Calculated properties

clean (110) facet of W, inhibitor layer of 1,2-ethanedithiol (bound by ethanedithiol → C2H5S2* + ½ H2), 1.48 nm² supercell by RPBE//r²SCAN+rVV10 (remark: r2SCAN+rVV10 missed its lab check on layers' densities and losses; a denser layer of further products may form) => saturation coverage (until sites run out or further molecules gain over 2.0 eV less than the first) 2.7 molecules per nm²
(-111) facet of monoclinic HfO2 bearing 2.3 terminal and 2.3 bridging hydroxyl (OH) groups per square nanometer, reaction O-H* + MoO2Cl2 → O-MoO2Cl* + HCl at a full inhibitor layer of (dimethylamino)trimethylsilane (bound by SiMe3(NMe2) + H* → SiC3H9* + C2H7N; 3.1 per nm²), 1.31 nm² supercell by r²SCAN+rVV10 (remark: not checked against measurements) => reaction energy (from the separated reactants to the separated products) 1.34 eV